Computed values

formula, symmetry, system, functional, remark, result, experiment
reactant complex of the gas-phase ligand exchange Cu(acac)2 + SiH3N(CH3)2 → Cu(N(CH3)2)(acac) + SiH3OC(CH3)(CHC(CH3)(O)), -, doublet; acac: acetylacetonate, r²SCAN-D4//ωB97X-D3(BJ), not checked against measurements, enthalpy at 298 K relative to the separated reactants -43.0 kJ/mol, -
gas-phase reaction AlH2(NH2) → AlH + NH3, -, -, CCSD(T)//PBE0-D3(BJ), not checked against measurements, reaction enthalpy at 298 K 211.2 kJ/mol, -
bare Pt(111), -, "one impact of a neutral 14.3 eV Xe atom, incident at 45° from the normal, on a line that passes 1.53 Å from Pt at the top and 1.54 Å from Pt at the top, slab at 0 K, at the moment of the greatest force on the projectile", PBEsol on r²SCAN geometries, "not checked against measurements; one trajectory, not a mean", potential energy (relative to the slab at rest and the projectile far away) 3.93 eV, -
hydrolytic Si–N scission mediated by aqueous HF in a Si(NHSiH3)2(OH)-NHSiH3 cluster representing silicon nitride, -, "associative attack at 1 molar etchant, with 3 more water molecules included explicitly", ωB97M-V/SMD//B3LYP-D4, this method missed its lab check, "Gibbs energy of the reactant complex relative to the separated reactants (25 °C) 24.9 kJ/mol; Gibbs energy of the first transition state relative to the separated reactants (Si-O forms, 25 °C) 61.4 kJ/mol; Gibbs energy of the intermediate relative to the separated reactants (adduct, 25 °C) 50.1 kJ/mol; Gibbs energy of the product complex relative to the separated reactants (25 °C) -23.5 kJ/mol", -
indium arsenide, "F-43m, cubic", "intrinsic stacking fault (ISF) on (111), with a periodicity of 49 Å", HSE06 on r²SCAN geometries, the cell has little or no gap; a shift away from the gap comes only from the repetition, theoretical band gap narrowing -0.011 eV; valence band edge relative to the perfect crystal's 0.000 eV; conduction band edge relative to the perfect crystal's 0.011 eV, -
"Cu native-oxide surrogate, Cu2O(100) with 5.6 bridging OH per square nanometer", -, "reaction Hf(NMe2)4 → Hf(NMe2)3* + NMe2* (Hf(NMe2)4 = tetrakis(dimethylamido)hafnium) at a full inhibitor layer of acetic acid (bound by AcOH + OH* → C2H3O2* + H2O; 5.6 per nm²), A = 1.43 nm² per cell", r²SCAN+rVV10, "not checked against measurements; a surface atom is drawn up, over an unknown barrier; from a constrained structure, not a true saddle; its electronic state is in doubt", transition-state energy (relative to the separated reactants) 1.19 eV; activation barrier (from the adsorbed state) 1.78 eV, -
β-Si3N4(0001) with 6.0 OH and 6.0 NH per nm², -, "etch step (*N)SiF3 + HCl(g) → *NH + SiClF3(g) (HCl breaking the last Si-N back bond; once the site has reacted with 2 HF), 1.50 nm² cell", r²SCAN+rVV10, "the reference surface relaxed to a lower form; the surface is metastable, as it has a lower form", length of the new N-H bond in the product 1.02 Å, -
P42/nmc Hf0.5Zr0.5O2 containing 12.5 cation% W and compensating cation vacancies on 6.25% of the cation sites, -, "0 GPa, Zr14Hf12W4O64 quasirandom supercell, single configuration", r²SCAN+rVV10, "this method missed its lab check; the polar phase is strongly distorted; the tetragonal cell is distorted, and is tetragonal only on average", energy relative to the polar Pca21 phase -3.3 meV per formula unit, -
amorphous In2O3, -, "O atom (neighbours In at 2.08 Å (which has 5 O), In at 2.11 Å (5 O), In at 2.24 Å (6 O), In at 2.29 Å (7 O); 2.52 Å from the defect) at interstitial H (charge -1; as H on metal; nearest metals In at 1.9 Å, In at 2.0 Å, In at 2.8 Å, In at 2.8 Å and In at 3.3 Å)", r2SCAN, "such values missed their lab check; a learned potential made the glass; usually not the lowest form at this charge; the sign means little, as η is near 1", quadrupole coupling C_Q of ¹⁷O -2.22 MHz; field-gradient asymmetry η 0.99, -
"a-SiBCN (8 at.% H, Si28B24N54C8H10 supercell)", -, "reaction Si-N + H2O → Si-OH + H-N of one molecule with one Si-N bond, for one typical 1.72 Å bond joining the target Si (neighbors: 3 N, 1 C) to the leaving N (neighbors: 1 B, 2 Si, angles to this bond 108° and 117°)", r²SCAN+rVV10, the glass is a bond-switching model; other bonds change too; this glass's gap and easiest reactions may be those of defects, zero-point correction to the energy of the molecule beside the bond before it reacts (relative to the free gas and the empty glass) 0.09 eV, -
C6H5O⁻ binding to [Ru(H2O)6]³⁺ in water (giving [Ru(C6H5O)(H2O)5]²⁺ + H2O), -, "ligand, in any protonation state: phenolate", LC-ωPBE-D3(BJ)/SMD//B3LYP-D4 with no outer waters, the same calculation in ωB97M-V/SMD missed its lab check; the method's mean absolute error on like measurements is 8.8 log units, log10 of the binding constant at 25 °C 21.6, -
PtCu3, Pm-3m, -, RPBE, -, lattice constant a 3.7635 Å, a = 3.68 Å (cP4)